Sb3ScSe4Te2 in Pm, #6; rVV10; hole mass (harmonic mean over directions): 0.173 m_e
CuFeGe4 in Fmmm, #69, Mo at the Fe position (Mo_Fe), 1 in every 4 substituted; MS-PBEl (remark: doubtful: it includes the strain energy of another functional's geometry); substitution energy: 0.62 eV
Ba2Bi2O7 in Imma, #74, Cs at the Ba position (Cs_Ba) (site 2 of 2), 1 in every 8 substituted; r2SCAN+SOC; calculated widest gap near the Fermi level: 0.711 eV; calculated gap between filled and empty levels: 0.000 eV
hcp Sn in P63/mmc, (10-10) surface, 11.7 Å film; DFT (PBEsol); work function: 4.17 eV [observed: Sn (hexagonal): work function = 4.38 eV (photoelectric effect)]
ordered Ta0.5Nb0.5MoC2 in Cm, #8; DFT (r2SCAN); volume: 10.9 Å³ per atom
Al6GaN8Y in P-42m, #111, neutral vacancy on the Al sublattice (V_Al) (site 1 of 3), 32-site supercell; B1WC (remark: doubtful: the cell, or its vacuum, may be too small for this result); calculated widest gap near the Fermi level: 1.475 eV; calculated gap between filled and empty levels: 1.475 eV; net spin moment of the cell: 1 μB; largest spin moment on one atom: 0.336 μB
C5NbSi4 in I-4m2, #119, neutral Si antisite on the Nb site (Si_Nb), 50-site supercell; SCAN+rVV10 (remark: doubtful: the cells may differ in a second way, such as a distortion that only some of them made, so their differences needn't come from the stated change); density of states within about 0.4 eV of the Fermi level: 0.135 states/eV per atom
Ga4PtRu3 in R-3m, #166; hybrid DFT (HSE06) (remark: doubtful: it includes the strain energy of another functional's geometry); energy of formation: -0.62 eV per atom
HfTi3Ge2Si6 in C2, Sb substituting for Ge (10-fold site), 1 in 6; hybrid DFT (HSE06); density of states within about 0.4 eV of the Fermi level: 0.259 states/eV per atom
IrRh8 (001) surface in I4/mmm, #139, t_film = 3.8 Å; r2SCAN+D3(BJ)+SOC; density of states within about 0.2 eV of the Fermi level: 2.041 states/eV per atom
AlMn8Ti3 in P3m1, #156, neutral vacancy on the Ti sublattice (V_Ti) (next to 1 Al, 12 Mn and 3 Ti), 36-site supercell; DFT (PBEsol); density of states within about 0.4 eV of the Fermi level: 1.137 states/eV per atom
Al3Rh2Ti (110) surface in P4/mmm, #123, t_film = 4.2 Å; DFT (r2SCAN); surface energy: 1.95 J/m²
MoSi in P4/nmm, #129, neutral H at an interstitial site (H_i), Mo-rich limit, 32-atom supercell; DFT (r2SCAN); defect formation energy: 0.45 eV
AsIn6N2P3 in Cm, #8; r2SCAN+D4; calculated gap between filled and empty levels: 0.000 eV
Nb5Si6Ti5 in Amm2, #38, Ta at the Nb position (Ta_Nb) (next to 6 Nb, 5 Si and 4 Ti), 1 in every 10 substituted; DFT (r2SCAN); density of states within about 0.4 eV of the Fermi level: 0.736 states/eV per atom
HfMo3Si8Ti4 in Pmm2, #25, C at the Si position (C_Si) (site 2 of 4), 1 in every 16 substituted; DFT (r2SCAN); density of states within about 0.4 eV of the Fermi level: 0.552 states/eV per atom
A15 Cr3Ge, Cd at the Ge position (Cd_Ge), 1 in every 8 substituted; DFT (PBEsol); density of states within about 0.4 eV of the Fermi level: 0.750 states/eV per atom
Bi2HfMgNi2 in Fdd2, #43, neutral vacancy on the Hf sublattice (V_Hf), 24-site supercell; hybrid DFT (HSE06); calculated gap between filled and empty levels: 0.000 eV
BiInSb2Se6 in Cm, #8; SCAN+rVV10 (remark: doubtful: it includes the strain energy of another functional's geometry); energy of formation: -0.34 eV per atom
Al3Pt4SnY2 in C222, #21, Co at the Pt position (Co_Pt) (site 1 of 3), 1 in every 12 substituted; hybrid DFT (HSE06); density of states within about 0.4 eV of the Fermi level: 0.329 states/eV per atom
ordered Sn0.8Ge0.2Te (110) surface in I4, #79, t_film = 13.9 Å; PET-OMAD-S (machine-learned potential); surface energy: 0.33 J/m²
Ir3V (0001) surface in P63/mmc, #194, t_film = 6.5 Å; hybrid DFT (HSE06) (remark: doubtful: it includes the strain energy of another functional's geometry); surface energy: 3.00 J/m²
ordered Ga0.75Al0.25P0.75Sb0.25 in R3m, #160, neutral vacancy on the P sublattice (V_P) (next to 4 Ga), 32-site supercell; BLYP (remark: doubtful: the moment doesn't fit the electron count, so bands are partly filled on this k-mesh); net spin moment of the cell: 0.556 μB; largest spin moment on one atom: 0.080 μB
HfN4NbZr2 (110) surface in P4/mmm, #123, t_film = 6.7 Å; DFT (r2SCAN); density of states within about 0.2 eV of the Fermi level: 0.417 states/eV per atom